Task: estimate the rev-vdW-DF2 result for WTiSe3Te (space group P3m1).
Answer: theoretical bandgap energy 0.00 eV

Q: What does PBE give for LiNa5S6 (space group Amm2) (at 2 GPa)?
A: The longest center-to-vertex distance in the Na coordination polyhedron is 2.888 angstrom and the change in cell volume is -6.232 %.